r²SCAN gives neutral interstitial lithium in ordered Sn0.5Ge0.25Si0.25 [P-6m2, #187] (32-atom cell) an electronic density of states near the Fermi level (within about 0.4 eV) of 0.196 states/eV per atom.
r²SCAN predicts that Ba8Te2SeSI4 [Immm, #71] has an electronic density of states near the Fermi level (within about 0.4 eV) of 0.390 states/eV per atom and a formation energy referenced to the Cmmm phases of Ba4TeSI2 and Ba4TeSeI2 of 0.487 meV atom⁻¹.
r2SCAN+D3(BJ)-ATM predicts that aluminum replacing magnesium in intermetallic CaMgGa2 [P4/mmm, #123] (1 in 8) has an electronic density of states near the Fermi level (within about 0.4 eV) of 0.303 states/eV per atom.
GGA-PBEsol gives P substituting for N (site 2 of 2) in Zr3Ti2TaN6 [C2/m] (1 in 18) an electronic density of states near the Fermi level (within about 0.4 eV) of 0.394 states/eV per atom.
OFR2 gives MgCu2O3 [Pmmn] an electronic density of states near the Fermi level (within about 0.4 eV) of 0.350 states/eV per atom.
PBEsol+D3(BJ) gives Sb substituting for Ge in SrMg2Zn2Ge2 [R-3m] (1 in 8) an electronic density of states near the Fermi level (within about 0.4 eV) of 0.283 states/eV per atom.
OFR2 gives a neutral missing aluminum atom (4-fold site) in intermetallic LaGaAl3 [I4mm, #107] (45-atom cell) an electronic density of states near the Fermi level (within about 0.4 eV) of 0.467 states/eV per atom.
HISS predicts that intermetallic MoRh2 [Pnma, #62] has an electronic density of states near the Fermi level (within about 0.4 eV) of 0.450 states/eV per atom.